DFT results

## PdCrTiO6 [P42nm]
DFT-r2SCAN results
κ-weighted median phonon MFP (r2SCAN, BTE, 300 K): 22.2 nm
four-phonon scattering rate of heat-carrying phonons normalized to their total rate at 300 K (Boltzmann equation, r2SCAN functional): 10.4 %

## Sc₅SbTe₄ [#166]
vdW-DF3-opt2 results
total magnetic moment per atom: 0.00 Bohr magnetons per atom

## Cs4In2S5 [P-1]
r2SCAN+rVV10 results
density ρ: 4.06 g/cm^3
decomposition energy (negative if stable): 0 meV atom⁻¹
E_coh: 3.44 eV/atom

## Mn2CrO6 [P-31m]
DFT-r2SCAN results
remark: the magnetic order is undecided
total magnetic moment per atom: 0.00 Bohr magnetons per atom

## Cu₂ZnGeTeS₃ [#8]
Boltzmann equation in the hybrid HSE06 results
relative coherence contribution to the lattice thermal conductivity at 300 K (BTE, HSE06): 1.97 %
κL anisotropy (max/min) at 300 K from the HSE06 phonon BTE: 1.24
HSE06 Boltzmann-transport lattice thermal conductivity κl along the poorest-conducting direction at 300 K: 5.33 W m-1 K-1
avg. phonon linewidth/frequency (300 K, BTE, HSE06): 3.10 %
HSE06 lattice thermal conductivity κ_lat at 300 K, averaged over x, y and z: 5.89 W m-1 K-1

## TiW₇ [#123]
the Boltzmann equation for a metal (on r2SCAN's electron-phonon coupling, with PBEsol's spin-orbit correction) results
conduction-electron mean free path at 300 K calculated with r2SCAN plus any correction for spin-orbit interaction: 24.2 nm
ρph(300 K) from r2SCAN with any SOC correction: 5.80 micro-ohm cm
line resistivity at 8 nm linewidth and 300 K (square cross-section, r2SCAN with any spin-orbit coupling correction): 21.6 micro-ohm cm
Drude relaxation time at 300 K (r2SCAN, with any spin-orbit correction): 25.9 fs
maximum-to-minimum directional resistivity ratio: 1.06
lowest principal resistivity ρ_min at 300 K (phonon scattering only): 5.58 micro-ohm cm

## CaLu₂Te₄ [#10]
r2SCAN+rVV10 results
formation energy per atom: -1.65 eV/atom

## GdRu₃B₂ [#191], (21-30) slab
DFT-r2SCAN results
surface energy per unit area: 2.32 J m-2

## rock-salt strontium monoxide
an optimally tuned hybrid (PBE-based, with a spin-orbit correction) results
calculated direct–fundamental bandgap difference (optimally tuned hybrid functional): 0.08 eV

## Ba₇Au₅ [#12]
DFT-r2SCAN results
total magnetic moment per atom: 0.00 Bohr magnetons per atom

## SrMg₃SiN₄ [#8], temperature: 300, grain: 20
DFT-r2SCAN results
lattice thermal conductivity along the most conductive direction at 300 K (BTE, r2SCAN): 13.65 W m-1 K-1
isotopically pure average lattice thermal conductivity at 300 K (r2SCAN, BTE): 9.78 W m-1 K-1
four-phonon scattering rate of heat-carrying phonons normalized to their total rate at 300 K (Boltzmann equation, r2SCAN functional): 4.0 %
κ-weighted median phonon MFP (r2SCAN, BTE, 300 K): 47.9 nm
lattice thermal conductivity κa at 300 K from r2SCAN BTE calculations: 6.68 W m-1 K-1
component of the lattice thermal conductivity tensor along b at 300 K (DFT-r2SCAN, BTE): 13.65 W m-1 K-1

## Mg₂GaSbN₄ [#31]
an optimally tuned hybrid with spin-orbit coupling results
calculated bandgap: 2.99 eV

## Lu2S3 [R-3c]
r2SCAN, at 300 K with vibrations results
mean atomic volume at T = 300 K (r²SCAN, lattice vibrations included): 23.86 Å³/atom

## ordered In₀.₅Al₀.₅N [#33]
Boltzmann equation in the hybrid HSE06 results
relative coherence contribution to the lattice thermal conductivity at 300 K (BTE, HSE06): 0.19 %
κL anisotropy (max/min) at 300 K from the HSE06 phonon BTE: 1.07
HSE06 Boltzmann-transport lattice thermal conductivity κl along the poorest-conducting direction at 300 K: 52.60 W m-1 K-1
avg. phonon linewidth/frequency (300 K, BTE, HSE06): 0.40 %
HSE06 lattice thermal conductivity κ_lat at 300 K, averaged over x, y and z: 54.8 W m-1 K-1

## ordered TbTe₀.₂₅S₀.₇₅ [#194], (10-16) slab
r2SCAN+rVV10 results
surface energy per unit area: 1.09 J m-2

## Ag3Mo3O9(AsO4) [P-1]
DFT-HSE06 results
cell volume per atom: 14.1 Å³/atom

## Li₂MgGeTe₄ [#82]
r2SCAN's bands fitted to HSE06's (with spin-orbit coupling) results
SOC-included HSE06 gap of the input bands: 1.66 eV

## ordered Cd₀.₈Zn₀.₂Se [#82]
DFT-r2SCAN results
cell volume per atom: 27.5 Å³/atom

## CuMg₂InSe₄ [#82], temperature: 300
DFT-r2SCAN results
lattice thermal conductivity along the most conductive direction at 300 K (BTE, r2SCAN): 5.74 W m-1 K-1
isotopically pure average lattice thermal conductivity at 300 K (r2SCAN, BTE): 5.72 W m-1 K-1
four-phonon scattering rate of heat-carrying phonons normalized to their total rate at 300 K (Boltzmann equation, r2SCAN functional): 17.9 %
κ-weighted median phonon MFP (r2SCAN, BTE, 300 K): 108.5 nm
lattice thermal conductivity κa at 300 K from r2SCAN BTE calculations: 5.59 W m-1 K-1
component of the lattice thermal conductivity tensor along b at 300 K (DFT-r2SCAN, BTE): 5.59 W m-1 K-1

## W₃MnB₄ [#25]
r2SCAN+DMFT at 600 K with a fixed double counting results
resistivity change with the assumed scattering rate scaled by 0.1: 28 %
S²σ (paramagnetic, DMFT, T = 600 K): 0.1 μW/(cm K²)
electronic contribution to the thermal conductivity of the paramagnetic phase at 600 K (DMFT): 21.4 W m-1 K-1

## HfCuGeAs [#129], (113) slab
DFT-r2SCAN results
surface energy per unit area: 1.36 J m-2

## Mg₇Au₂In [#139], (114) slab
r2SCAN+rVV10 results
E_vac − EF: 3.95 eV

## Th₂PbC [#194]
DFT-r2SCAN results
cell volume per atom: 25.6 Å³/atom

## Fe2Co3Ge [P-3m1], j: 0.3, double counting: fixed, bands: r2scan, kelvin: 600
r2SCAN+DMFT at 600 K with J = 0.3 eV and a fixed double counting results
resistivity change with the assumed scattering rate scaled by 0.1: 18 %
electronic contribution to the thermal conductivity of the paramagnetic phase at 600 K (DMFT): 17.9 W m-1 K-1

## Cu₆Ag [#71], (110) slab
DFT-r2SCAN results
E_vac − EF: 4.72 eV

## Sr₄TiN₄ [#2]
r2SCAN+rVV10 results
formation energy per atom: -1.21 eV/atom

## Fe₂Rh₅Si [#55]
DFT-r2SCAN results
cell volume per atom: 13.3 Å³/atom

## Cs₃AlO₃ [#14], gap: HSE06, wavelength: 589, thickness: 500
DFT-r2SCAN results
calculated Kane energy at the minimum direct band gap: 0.21 eV

## MoZn₇ [#225]
r2SCAN, from the optical spectrum results
ωp,intra: 4.39 eV

## Ac₅Pt₂O₁₂ [#12], (11-2) slab
DFT-r2SCAN results
surface energy per unit area: 0.79 J m-2

## NaZn₂GaTe₄ [#121]
r2SCAN with the gap of HSE06, with independent particles results
largest principal static electronic refractive index n(0): 2.65
effective single-oscillator energy: 4.4 eV

## Dy₃Cd₈ [#166]
r2SCAN+rVV10 results
density ρ: 9.13 g/cm^3
decomposition energy (negative if stable): 14 meV atom⁻¹
total density of states (TDOS) at EF: 0.27 per eV per atom